Calculated properties

formula, symmetry, system, theory, remark, surface energy σ [J/m2]
AlGaP2, "P3m1, trigonal", "(11-20) face, 7.7 Å thin film", GGA-PBE, -, 0.72
Zr2HfN3, "P-3m1, trigonal", "(10-10) face, 8.3 Å thin film", GGA-PBEsol, -, 2.85
MnCo, "Pm-3m, cubic", "(110) face, 9.9 Å thin film", GGA-PBE, doubtful: it includes the strain energy of another functional's geometry, 2.49
Cd3Th, "P63/mmc, hexagonal", "(0001) face, 4.9 Å thin film", GGA-PBEsol, -, 1.03
Th3Ge2, "P4/mbm, tetragonal", "(101) face, 3.6 Å thin film", GGA-PBEsol, -, 1.68
tetragonal CrB, "I41/amd, tetragonal", "(110) face, 5.1 Å thin film", revPBE, doubtful, 2.95
ZnCd2Te3, "Imm2, orthorhombic", "(100) face, 8.9 Å thin film", SevenNet-0 (machine-learned potential), -, 0.16
breithauptite (NiSb), "P63/mmc, hexagonal", "(10-10) face, 6.9 Å thin film", GGA-PBE, -, 0.85
Si3C2Ge, "Imm2, orthorhombic", "(100) face, 6.2 Å thin film", PET-OMAD-S (machine-learned potential), -, 1.67
CdCoTe2, R3m, "(11-20) surface, 6.4 Å film", MACE-MPA-0 (machine-learned potential), not the ground state, 0.15
Co4HfZrSi4, C2/m, "(010) surface, 3.7 Å film", WC, doubtful: it includes the strain energy of another functional's geometry, 2.73
GeSi3C4, Cm, "(010) surface, 5.7 Å film", GGA-PBE, -, 1.00
TaWMo, Fmm2, "(100) surface, 7.9 Å film", GGA-PBEsol, -, 3.82
wurtzite BP, "P63mc, hexagonal", "(10-10) face, 8.3 Å thin film", rSCAN, doubtful: it includes the strain energy of another functional's geometry, 1.60
WTa3N4, "Imm2, orthorhombic", "(100) face, 4.4 Å thin film", MACE-MPA-0 (machine-learned potential), -, 2.38
GaIn4PAs4, "I-4m2, tetragonal", "(100) face, 8.4 Å thin film", MACE-MPA-0 (machine-learned potential), -, 0.48
MoVGe4, "P21/m, monoclinic", "(010) face, 3.4 Å thin film", GGA-PBEsol, doubtful: it includes the strain energy of another functional's geometry, 1.79
W6C5, "C2/m, monoclinic", "(010) face, 4.6 Å thin film", GGA-PBEsol, -, 3.11
CaAg, Cmcm, "(100) surface, 4.0 Å film", DFT-LDA, doubtful: it includes the strain energy of another functional's geometry, 0.98
CaB6, "Pm-3m, cubic", "(110) face, 11.7 Å thin film", rSCAN, doubtful: it includes the strain energy of another functional's geometry, 3.14
TiN, -, "(001) face, 14.7 Å thin film", GGA-PBEsol, -, 1.52
Nb3TaN4, "Imm2, orthorhombic", "(100) face, 4.4 Å thin film", GGA-PBEsol, -, 2.85
IrTaSi2, "Pmn21, orthorhombic", "(110) face, 10.0 Å thin film", revPBE, doubtful: it includes the strain energy of another functional's geometry, 1.00
TlCr2, "I4/mmm, tetragonal", "(100) face, 6.1 Å thin film", GGA-PBE, doubtful: it includes the strain energy of another functional's geometry, 0.78